Calculated properties

compound; space group; functional; absorption threshold for vertical transitions at α = 1 μm⁻¹ [eV]; theoretical absorption onset energy minus bandgap [eV]; absorption threshold for vertical transitions at α = 10 μm⁻¹ [eV]; 589 nm absorption coefficient due to k-conserving transitions [per μm]; ideal solar cell efficiency for a 0.5 μm thick absorber with direct absorption only [%]
Cs3Rb3ZnF8; R-3m; r²SCAN shifted to the HSE06 gap; 6.67; 0.79; 8.97; 0.00; 0.0
KYMnS3; Cmcm; r²SCAN+rVV10 shifted to the HSE06 gap; 3.34; 0.26; 3.46; 0.00; 2.1
C14H14N2Na2O5; Pc; r²SCAN+rVV10 shifted to the HSE06 gap; 3.77; 0.09; 4.03; 0.00; 0.3
selenium dioxide; P2_12_12_1; r²SCAN+rVV10 shifted to the HSE06 gap; 4.81; 0.01; 4.86; 0.00; 0.0
Rb3Tl3CoF8; R-3m; r²SCAN+U shifted to the HSE06 gap; 3.77; 0.08; 4.79; 0.00; 0.3
RaSnF4; P4/nmm; r²SCAN+rVV10 shifted to the HSE06 gap; 4.51; 0.05; 4.53; 0.00; 0.0
beta-uranyl sulfate; -; r²SCAN shifted to the HSE06 gap; 4.21; 0.04; 4.35; 0.00; 0.0
CsCrF4; P-62m; r²SCAN+U shifted to the HSE06 gap; 6.27; 1.19; 6.89; 0.00; 0.0